DFT results

Q: What does r2SCAN+rVV10//rev-vdW-DF2 give for the reaction H2* → 2 H* on Mo(110) precovered with 2.9 (CH3)3CN per nm² (1.75 nm² cell) (remark: the same calculation in rev-vdW-DF2 missed its lab check on clean surfaces' barriers; an adsorbed state may be short-lived; it may split as it lands)?
A: The activation energy from the adsorbed reactant is 0.05 eV.

Task: estimate the CCSD(T)//ωB97X-D3(BJ) result for gaseous SF3 (name: sulfur trifluoride) (remark: not checked against measurements).
Answer: vertical IP 11.17 eV, EA_v 2.19 eV and anion vertical detachment energy 3.50 eV

Q: What does r²SCAN give for the hcp-Ru Σ7 (0001) twist GB with Ta at the boundary (on Ru sites, solute coverage 2.26 atoms/nm²) (remark: the solute changed the boundary's structure)?
A: The shortest Ta-Ru contact is 2.63 Å, the tantalum solute charge by Bader partitioning is 1.38 e and the GB expansion along the plane normal, referenced to the clean GB is 0.07 Å.

Q: What does HSE06 on r2SCAN+rVV10 geometries give for a 180° domain wall on the (100) plane of Pca2_1 HfO₂ (tetragonal pattern retained, half-cell shift of the polar layers, ε_a = 0% and ε_b = -1.5% normal to the polar axis) (remark: not checked against measurements)?
A: The calculated energy band gap (of a single domain, on the supercell's k-mesh) is 6.12 eV, the calculated energy band gap (with the walls, on the supercell's k-mesh) is 6.12 eV, the ΔE_v (relative to single domain) is 0.02 eV and the CBM shift with respect to the single domain is 0.02 eV.

Task: estimate the HSE06 on r2SCAN geometries result for a Zn atom (bonded to 4 O; to 5 O without the defect; 2.38 Å from the defect) at interstitial H (charge -1; as a hydroxyl; nearest metals In at 2.3 Å, Zn at 2.4 Å, In at 2.6 Å, In at 2.7 Å and In at 3.4 Å) in amorphous indium gallium zinc oxide with an atomic ratio of In:Ga:Zn = 4:1:1 (remark: such values missed their lab check; a learned potential made the glass; it may ionize in a larger cell; metals trap two of the electrons, and in HSE06 such forms are almost never as stable as charge +1; includes a lasting rearrangement of the glass).
Answer: ⁶⁷Zn quadrupole coupling constant (C_Q) 29.9 MHz

Task: estimate the DD-PBE0 result for an O vacancy holding two H in amorphous In-Ga-Zn oxide (In:Ga:Zn = 5:1:6) (remark: a learned potential made the glass; not checked against measurements).
Answer: SD over sites of the lowest one-hop barrier, H moving among the metal atoms, q = 0 0.49 eV

Q: What does transition-state theory on optB88-vdW//r2SCAN+rVV10 (no better than guessing on published processes) give for the initial uptake of MoCl5 after the inhibitor trimethoxy(propyl)silane (100 Pa; a full layer wherever it stays) on TiN(111) having a complete layer of O at the next N positions with H on one O in three, as against amorphous SiO₂ with 4.1 OH/nm² (precursor partial pressure 10 Pa) (remark: r2SCAN+rVV10 missed its lab check on sticking probabilities; first steps on ideal surfaces, not a film's selectivity; one patch of a glass that a learned potential made; the slab has a lower form; this approach missed its lab check on selectivity; uptake on SiO2 may be too low; uptake on oxidised TiN is rough)?
A: The log10 of the uptake rate on oxidised TiN over that on SiO₂ at 250 °C is 21.3, the log10 of the uptake rate on oxidised TiN over that on SiO₂ at 400 °C is 17.6 and the log10 of the uptake rate on oxidised TiN over that on SiO₂ at 550 °C is 1.0.

Q: What does DD-PBE0 on HSE06 geometries give for the complex formed by arsenic at a substitutional site and platinum at a substitutional site in diamond cubic Si (charge -1, spin 1, about C3v symmetry, nucleus: Si with 3 Si at 2.34 to 2.36 Å and 1 As at 2.37 Å, 3.88 Å from the atom with the most spin, mean of 3 alike) (remark: the ground state is unsure; sensitive to the k-mesh; rough, as it's sensitive to the k-mesh; the isotropic part lacks core polarization)?
A: The isotropic HFCC of ²⁹Si is -9.32 MHz and the axial component b of the ²⁹Si hyperfine tensor (A∥ = a + 2b) is -1.13 MHz.

Q: What does r²SCAN give for an O atom (bonded to 2 In, 1 Ga and 1 Zn; 3.09 Å from the defect) at an O vacancy holding one H (charge -1; as H on metal; the missing O was bonded to 2 In and 1 Ga; nearest metals In at 1.6 Å, In at 2.0 Å, In at 2.9 Å, In at 3.5 Å and Ga at 3.5 Å) in amorphous InGaZnO4 of low density (5.24 g/cm³) (remark: such values missed their lab check; a learned potential made the glass; metals trap two of the electrons, and in HSE06 such forms are almost never as stable as charge +1)?
A: The ¹⁷O quadrupole coupling C_Q (eQV_zz/h) is 1.86 MHz and the quadrupolar asymmetry parameter η_Q is 0.52.

Task: estimate the r2SCAN ΔSCF on r2SCAN+rVV10 geometries result for a surface Ti atom (bonded to 5 O; 0.9 Å below the surface's top heavy atom; one of 6 alike) of clean (101) face of TiO₂ in the anatase structure (remark: less sure for a transition metal in a compound).
Answer: ΔBE(Ti 2p3/2) vs. the substrate peak -0.14 eV, Ti 2p3/2 CLS in the initial-state approximation, relative to the substrate peak -0.43 eV and final-state (screening) contribution to the Ti 2p3/2 binding energy shift from the substrate line 0.29 eV

Q: What does transition-state theory on rev-vdW-DF2//r2SCAN+rVV10 give for MoCl5 adsorbed on a full inhibitor layer of butanethiol (bound by BuSH + OH* → C4H9S* + H2O; 5.6 per nm²) on Cu₂O(100) with a bridging OH density of 5.6 nm⁻², as a model of the native oxide on Cu (1.43 nm² slab cell, gas phase at 10 Pa) (remark: not checked against measurements; the adsorbed precursor is ionized, so this holds only at about one per cell; with estimated vibrations)?
A: The log10(equilibrium coverage) of the molecularly adsorbed species at 400 °C, as a fraction of sites and with reactions neglected is -7.9.

Q: What does ωB97M-V//r2SCAN+rVV10 give for C₂H₂ on Si₀.₅Ge₀.₅(100)-(2×1):H, one H on every dimer atom (coverage 0.82 per nm², reacted: 1 of its C on 1 Ge, 1 of its C on 1 Si, inserted into a surface bond, and in the surface 1 Ge-Si bond opened) (remark: not checked against measurements; one random arrangement of the alloy; other products may be lower)?
A: The reactive chemisorption energy, gas-phase reference (negative = exothermic) is -1.84 eV.

Task: estimate the transition-state theory on rev-vdW-DF2//r2SCAN+rVV10 result for the reaction O-H* + Ru(chd)(CO)3 → O-Ru(CO)3(chd·H)* (Ru(chd)(CO)3 = tricarbonyl(1,3-cyclohexadiene)ruthenium) at a full inhibitor layer of bis(dimethylamino)dimethylsilane (bound by SiMe2(NMe2)2 + H* → SiC4H12N* + C2H7N; 2.1 per nm²), less one molecule per cell, on amorphous SiO2 with 4.1 OH per nm² (1.45 nm² cell, gas at 10 Pa) (remark: not checked against measurements; an unconfirmed saddle; one patch of a glass that a learned potential made; the product can fall back, so it assumes a further step that takes 1 s; the reference layer relaxed to a lower form; the slab has a lower form; with estimated vibrations).
Answer: log₁₀ of the net reaction rate per surface site (s⁻¹) at 150 °C, side reactions ignored -17.1, log₁₀ of the net reaction rate per surface site (s⁻¹) at 250 °C, side reactions ignored -16.8 and log₁₀ of the net reaction rate per surface site (s⁻¹) at 350 °C, side reactions ignored -16.6

Task: estimate the r2SCAN+rVV10 result for the etch step *WO2 + *Cl → WO2Cl(g) (the W is an adatom, and takes Cl from the terrace) on W(110) with 5.3 Cl per nm² on its terrace (1.13 nm² cell) (remark: not checked against measurements).
Answer: ΔE to the adsorbed final state, prior to desorption 0.06 eV and E_rxn to the adsorbed product (lowest-energy configuration found) -0.23 eV

Q: What does HSE06 (partly with r2SCAN force constants) + T-matrix and Boltzmann transport give for manganese incorporated on the indium sublattice in ZB InP (q = -1, S = 5/2, without phonon–carrier scattering, n_def = 1×10²⁰ cm⁻³) (remark: the same calculation in r2SCAN missed its lab check on dopants that give free carriers; the defect's scattering is probably a little low; leaves out scattering by the defect's spin or reorientation; the change in the bonds probably reaches beyond the atoms calculated)?
A: The LTC at 300 K with the defect modelled solely by changes in interatomic force constants is 50.8 W m⁻¹ K⁻¹.

Task: estimate the ωB97M-V/C-PCM//B3LYP-D4 result for Nb-N bond breaking by aqueous HF etchant on surface-oxidized Nb nitride (surface cluster model NbO(OH)₂-NHNbO(OH)₂) (1 M etchant, 3 more waters treated explicitly, bond from the metal to the incoming group forms first) (remark: this method missed its lab check; the change with temperature is unreliable; the metal has fewer neighbors than in many solids, so may react far more easily than its film; the metal may hold too few waters; ωB97M-V's barriers on metals are below measured ones; forms with a further bridge, which can be much lower, were left out).
Answer: per-bond log10 TST rate (rate in s⁻¹) for 1 M etchant at T = 80 °C 5.6

Q: What does B2GP-PLYP-D3(BJ)//ωB97X-D3(BJ) give for the gas-phase dissociative electron attachment e⁻ + Zr(NHMe)4 → Zr(NHMe)3⁻ + NHMe (remark: not checked against measurements)?
A: The thermodynamic threshold energy at 0 K is 3.79 eV.

Task: estimate the r²SCAN result for bulk InAs (F-43m) in which 3.12% of the indium sites are occupied by tin (impurity density 5.6×10²⁰ cm⁻³) (neutral dopant repeated periodically, cell clamped at the dopant-free r2SCAN+rVV10 lattice, SO coupling ignored) (remark: not checked against measurements).
Answer: ΔE_VBM (doped minus undoped, host cores aligned) -0.041 eV, band-unfolding weight of the VBM state 99 %, percentage contribution of tin to the valence band maximum (VBM) 0.5 %, ΔE_C on doping (host-core aligned) -0.094 eV, conduction-band-edge spectral weight after doping 97 % and Sn character at the bottom of the conduction band 2.5 %

Task: estimate the r²SCAN result for an O atom (bonded to 2 In and 1 Zn; to 3 In and 1 Zn without the defect; 2.57 Å from the defect) at an O vacancy holding one H (charge -1; as H on metal; the missing O was bonded to 2 In and 1 Ga; nearest metals Ga at 1.9 Å, In at 2.2 Å, In at 2.5 Å, In at 3.5 Å and In at 3.7 Å) in amorphous indium gallium zinc oxide with an atomic ratio of In:Ga:Zn = 3:1:1 (remark: not checked against measurements; a learned potential made the glass; it may ionize in a larger cell; metals trap two of the electrons, and in HSE06 such forms are almost never as stable as charge +1; without the cell's charged background, about 0.2 eV higher per unit of positive charge; with the core hole its sign may differ).
Answer: O 1s BE shift (initial state only) vs. mean O BE of the defect-free film -0.62 eV and initial-state oxygen 1s core-electron binding energy minus that of the same atom without the defect -0.21 eV

Q: What does PBE0-D3(BJ)//ωB97X-D3(BJ) give for the gas-phase dissociative electron attachment e⁻ + BF2I → BFI⁻ + F (remark: not checked against measurements)?
A: The thermodynamic threshold energy at 0 K is 5.16 eV.

Task: estimate the HSE result for vacancy–substitutional complex V_S–Hf_Mo in a freestanding 2H-MoS₂ sheet (remark: not checked against measurements).
Answer: binding energy for neutral pair from neutral constituents (positive = bound) 0.39 eV

Task: estimate the rev-vdW-DF2 result for the reaction Al(CH3)2(Cp)* → Al(CH3)2* + (Cp)* on Al/Ni-terminated NiAl(110) (remark: this method missed its lab check; no saddle was found on the path).
Answer: maximum energy along the proposed reaction path, relative to the adsorbed reactant 0.05 eV and peak energy of the proposed reaction pathway with respect to the gaseous reactant -1.21 eV

Q: What does ωB97M-V with measured sublimation enthalpies and rev-vdW-DF2's formation energy of the solid give for the reaction CoCp2(g) + AlI3(g) + 5 H2(g) → CoAl(s) + 2 CH3CHCH2(g) + 2 C2H4(g) + 3/2 I2(g) (remark: this method missed its lab check)?
A: The ΔH(298 K) of reaction is -0.32 eV.

Q: What does HSE06+D3(BJ)//r2SCAN+rVV10 give for a 2-atom Al cluster on monolayer 1T-PtSe2 (lowest form found, unreacted with the surface) (remark: the same calculation in r2SCAN+rVV10 missed its lab check; rests on an intact structure that is metastable against reacting with the surface)?
A: The island binding energy per atom with respect to well-separated adatoms (> 0 if bound) is 0.19 eV, the adatom detachment energy (one atom, final state an isolated adatom) is 0.38 eV and the E_b/n relative to isolated gas-phase atoms (positive = bound) is 2.14 eV.